DFT results

Formula  Symmetry  Case  Method  Remark  Result
monoclinic zirconia  #14  Cr on the Zr site, charge 0, spin 1, about C1 symmetry, nucleus: O with 1 Cr at 1.88 Å and 2 Zr at 2.08 Å, 1.88 Å from the atom with the most spin  r2SCAN on HSE06 geometries  -  quadrupole coupling eQVzz/h of ¹⁷O -3.23 MHz; net spin on the atom (in its Voronoi cell) 0.035 electrons
diffusion of the interstitial H along the (103)[010] symmetric tilt grain boundary in C11b MoSi2  -  -  DFT (PBEsol)  not checked against measurements  migration barrier (along [010]) 0.32 eV; migration barrier (along [-301]) 0.80 eV; migration barrier in the easiest direction minus the bulk's -0.11 eV; migration barrier in the easiest direction minus the bulk's, plus the segregation energy -0.06 eV